According to TASK, defect complex of N_O and F near the interface of amorphous Al₂O₃ on amorphous InGaZnO₄ (2.5 Å deep in a-InGaZnO₄, measured from interface 1) (remark: one site in one model; a metastable level in HSE06; the glass itself may hold the carrier; includes a wider rearrangement of the stack; an unsure charge correction; the same calculation in HSE06 missed its lab check) has a thermodynamic charge-state transition energy (0/-1) measured from the valence band top of amorphous InGaZnO₄ of 0.65 eV and a thermodynamic charge-state transition energy (-1/-2) measured from the valence band top of amorphous InGaZnO₄ of 0.68 eV.

According to TASK, interstitial O near the a-SiO₂/a-InGaZnO₄ interface in structure model 2 (1.1 Å deep in a-InGaZnO₄ from interface 2, coordination 2 In + 1 Zn (q = +2), 2 In + 1 Zn (q = -2)) (remark: one site in one model; one charge is only metastable; the glass itself may hold the carrier; the defect moves or rebonds away from this site; the same calculation in HSE06 missed its lab check) has a thermodynamic charge-state transition energy (+2/+1) measured from the valence band top of amorphous InGaZnO₄ of -0.55 eV.